Computed values

formula	symmetry	system	functional	result
trigonal GeSi2	P3m1	+1% [0001] uniaxial strain	Tersoff (force field)	volume 21.0 Å³ per atom
GaTe	-	2D slab, in the unit cell of GaSe	DFT (PBE)	ionization potential 4.54 eV